Simulation summary

At the DFT (r2SCAN) level, InGaZnO4:W (R3m) at a doping concentration of 4.9×10²⁰ cm⁻³ (4% of In replaced) (Ga and Zn on distinct layers, neutral supercell dopants, host r2SCAN lattice constants, 3m site symmetry, SOC neglected) (remark: not checked against measurements; dopant states pin the Fermi level, so the carrier count is an estimate) shows a mean energy of the lowest W d majority-channel level in the conduction band above the VB edge of 2.01 eV, a lower edge of the lowest majority-spin W d band in the conduction band relative to the VBM of 1.98 eV, a maximum energy of the lowest majority-spin W d-like conduction-band resonance above E_VBM of 2.07 eV, an occupied fraction of the lowest W d-derived majority-spin level inside the conduction band of 100 % and a percentage of the lowest majority-spin W d level in the conduction band residing on W of 71 %.